crystal  symmetry  case  method  electron work function [eV]
(10-10)-oriented Cu4 Ge2 Ti3 surface  P-62m  film 15.9 angstroms in thickness  PBEsol  3.75
(001)-oriented Fe1 Ge1 Hf1 surface  P4/nmm  film 18.7 angstroms in thickness  r2SCAN  3.50